First-principles data

Hf3Co2Ni4Si6 (space group C2/m, #12), neutral Si antisite on the Co site (Si_Co), 45-atom cell, from the pure elements by SevenNet-0 (machine-learned potential) -> formation energy 1.3 eV
Sc3S4 (space group I4/mmm), neutral S vacancy (4-fold site), 35-atom cell, Sc-rich by r2SCAN meta-GGA -> formation energy 0.7 eV
K3InBr4 (space group I4/mmm, #139), neutral Br vacancy (V_Br) (next to 1 In and 5 K), 32-atom cell, from the pure elements by DFT (PBEsol) -> formation energy 3.8 eV
Au2Ag (space group I41/amd, #141), neutral Au vacancy (V_Au) (next to 4 Ag and 8 Au), 24-atom cell, Ag-rich by optB88-vdW (remark: doubtful: it includes the strain energy of another functional's geometry) -> formation energy 0.4 eV
Sc2Pt9Zn (space group P4/mmm, #123), neutral Pt vacancy (V_Pt) (site 4 of 4), 24-atom cell, from the pure elements by r2SCAN meta-GGA -> formation energy 1.5 eV
InGaAl2P4 (space group R3m), neutral Ga vacancy, 32-atom cell, from the pure elements by r2SCAN meta-GGA -> formation energy 4.6 eV
Sn4S5Te3 (space group P3m1), neutral Sn vacancy (site 1 of 4), 36-atom cell, from the pure elements by rVV10 -> formation energy 3.6 eV
TaCuAl6 (space group P4/mmm, #123), neutral Al vacancy (V_Al) (next to 8 Al, 2 Cu and 2 Ta), 32-atom cell, from the pure elements by MACE-MPA-0 (machine-learned potential) -> formation energy 0.8 eV
Co3GaAl3 (space group R-3m, #166), neutral Co vacancy (V_Co), 28-atom cell, from the pure elements by PET-OMat-S (machine-learned potential) -> formation energy 0.7 eV
LiBaAlF6 (space group P312, #149), neutral F vacancy (V_F), 27-atom cell, from the pure elements by SevenNet-l3i5+D3(BJ) (machine-learned potential) -> formation energy 6.1 eV
Zr5ZnSb3 (space group P63/mcm, #193), neutral Zr antisite on the Zn site (Zr_Zn), 36-atom cell, from the pure elements by DFT (PBEsol) -> formation energy 2.7 eV
ZrMnPt2 (space group I4/mmm, #139), neutral Pt antisite on the Zr site (Pt_Zr), 32-atom cell, from the pure elements by r2SCAN meta-GGA -> formation energy 1.3 eV
Mn4GeS8 (space group R-3m, #166), neutral Mn vacancy (V_Mn) (site 1 of 2), 26-atom cell, from the pure elements by r2SCAN meta-GGA -> formation energy 1.6 eV
K4AuCuAs2 (space group C2/m), neutral Cu interstitial, 32-atom cell, from the pure elements by r2SCAN-L (remark: doubtful: it includes the strain energy of another functional's geometry) -> formation energy 2.1 eV
AuInSb (space group F-43m, #216), neutral In antisite on the Au site (In_Au), 48-atom cell, from the pure elements by r2SCAN+D3(BJ)-ATM+SOC -> formation energy 0.7 eV
Sn3GeSi10 (space group R3m, #160), neutral Si vacancy (V_Si) (site 7 of 10), 42-atom cell, from the pure elements by HSE06 hybrid DFT (remark: doubtful: it includes the strain energy of another functional's geometry) -> formation energy 1.8 eV
Mg3HfZr12 (space group P4/mmm), neutral Zr vacancy (site 2 of 5), 32-atom cell, from the pure elements by OFR2 (remark: doubtful: it includes the strain energy of another functional's geometry) -> formation energy 2.5 eV
RbCl2F (space group P4/mmm, #123), neutral Li interstitial (Li_i), 32-atom cell, from the pure elements by HSE06 hybrid DFT -> formation energy -2.8 eV
RbLiWO4 (space group I-4), neutral O vacancy, 28-atom cell, from the pure elements by HSE06 hybrid DFT (remark: doubtful: it includes the strain energy of another functional's geometry) -> formation energy 4.9 eV
EuFe2P2 (space group I4/mmm, #139), neutral Fe vacancy (V_Fe), 25-atom cell, from the pure elements by DFT (PBEsol) -> formation energy 1.6 eV
Sr3Pd4Sb4 (space group Immm, #71), neutral Sr vacancy (V_Sr) (12-fold site), 33-atom cell, from the pure elements by PET-MAD-S 1.6 (machine-learned potential) -> formation energy 3.7 eV
Lu2Ti2O7 (space group C2/m, #12), neutral Ti vacancy (V_Ti), 33-atom cell, from the pure elements by SevenNet-l3i5+D3(BJ) (machine-learned potential) -> formation energy 15.8 eV
Ga2Se3 (space group C2/m), neutral Se vacancy (site 3 of 3), 30-atom cell, Ga-rich by DFT-LDA (remark: doubtful: it includes the strain energy of another functional's geometry) -> formation energy 0.6 eV
Ba2Pd3AgSb4 (space group P-4m2, #115), neutral Ba self-interstitial (Ba_i), 30-atom cell, from the pure elements by optB88-vdW (remark: doubtful: it includes the strain energy of another functional's geometry) -> formation energy 4.4 eV
SiC (space group Amm2, #38), neutral Si antisite on the C site (Si_C) (next to 1 C), 48-atom cell, C-rich by DFT (PBEsol) (remark: doubtful: the cell isn't fully relaxed) -> formation energy 0.5 eV
In6ReO12 (space group R-3, #148), neutral H interstitial (H_i), 38-atom cell, from the pure elements by DFT-LDA (remark: doubtful: it includes the strain energy of another functional's geometry) -> formation energy -0.2 eV
Hf6TiN7 (space group R-3, #148), neutral N vacancy (V_N) (next to 6 Hf), 28-atom cell, from the pure elements by DFT (PBEsol) (remark: doubtful) -> formation energy 3.4 eV
PtPd12Sn3 (space group P4/mmm, #123), neutral Pd vacancy (V_Pd) (site 3 of 5), 32-atom cell, from the pure elements by vdW-DF2 (remark: doubtful: it includes the strain energy of another functional's geometry) -> formation energy -0.3 eV
MnGa2SbO8 (space group Cmmm), neutral O vacancy (next to 2 Ga and 1 Sb), 24-atom cell, from the pure elements by r2SCAN meta-GGA (remark: doubtful) -> formation energy 0.6 eV
Mg2ScSbO6 (space group R3, #146), neutral O vacancy (V_O) (site 2 of 2), 40-atom cell, from the pure elements by r2SCAN+rVV10 -> formation energy 5.4 eV
Mg3Cd2Zn2O7 (space group Cm, #8), neutral Cd antisite on the Zn site (Cd_Zn) (site 2 of 2), 42-atom cell, from the pure elements by MACE-MPA-0 (machine-learned potential) -> formation energy 1.0 eV
Hf3Ti2Pt3 (space group P63/mcm, #193), neutral Hf self-interstitial (Hf_i), 32-atom cell, from the pure elements by PET-OMat-S (machine-learned potential) -> formation energy 2.8 eV